DFT results

Calculations on adsorbed MoI$_4$ on Si-terminated Mo$_5$Si$_3$(110) with rev-vdW-DF2 (remark: some starts fell apart, so it may be short-lived) yield a shortest Mo–Si bond length between adsorbate and surface of 2.45 Å, a minimum Mo-Mo bond length between adsorbate and surface of 2.81 Å, a shortest I–Mo bond length between adsorbate and surface of 2.83 Å, a shortest I–Si bond length between adsorbate and surface of 2.98 Å and a longest Mo-I bond length in the adsorbate of 2.80 Å.
With r²SCAN, we obtain for an In atom (neighbours O at 2.05, 2.09, 2.12, 2.18 and 2.19 Å; nearest metal In at 3.08 Å; 2.38 Å from the defect) at an O vacancy (charge +2; the missing O was bonded to 2 In, 1 Ga and 1 Zn; nearest metals In at 2.4 Å, In at 2.5 Å, Zn at 2.5 Å, Ga at 2.9 Å and Ga at 3.4 Å) in a-InGaZnO$_4$ (cooling rate 3 K/ps) (remark: such values missed their lab check, which had only other elements; a learned potential made the glass) a C_Q(¹¹⁵In) of 356 MHz and a quadrupole asymmetry parameter η of 0.69.
With ωB97M-V//ωB97X-D3(BJ), we obtain for the gas-phase dissociative ionization e⁻ + ZnFI → ZnF + I⁺ + 2 e⁻ (remark: not checked against measurements) a thermochemical threshold E$_{th}$(0 K) of 13.51 eV.
Calculations on a Zr self-interstitial in monoclinic zirconium(IV) oxide (charge +1, spin 1/2, about C1 symmetry, nucleus: Zr with 7 O at 2.13 to 2.44 Å and 2 Zr at 2.57 to 2.76 Å, part of the defect and with the most spin) with r²SCAN on HSE06 geometries yield a spin density integrated over the atom's Voronoi cell of 0.347 electrons.
Calculations on AlCl3 adsorbed on hydroxylated monoclinic HfO2(-111), with 2.3 terminal OH and 2.3 bridging OH per nm² (coverage 0.76 per nm², intact) with HSE06-D3//r²SCAN+rVV10 (remark: not checked against measurements; counts from the monomer, though the vapour can be largely dimers) yield a ΔE$_{ads}$ (negative means binding) of -3.66 eV.
Calculations on the Σ53 (6-41)[11-2] symmetric tilt grain boundary in bcc W with r²SCAN (remark: not checked against measurements) yield a separation work with plain, relaxed crystal surfaces as the final state of 4.88 J/m2 and an ideal work of cleavage of the bulk crystal on the GB planes of 7.74 J/m2.
Calculations on Sb replacing Mg in rutile magnesium difluoride [#136] with HSE06 yield a q$_{max}$ (stable charge states) of 3 e and a lowest stable charge state of -3 e.
With PBE0-D3(BJ)//ωB97X-D3(BJ), we obtain for the gas-phase dissociative ionization e⁻ + GaCp → Ga⁺ + Cp + 2 e⁻ (remark: not checked against measurements) a thermochemical threshold E$_{th}$(0 K) of 9.63 eV.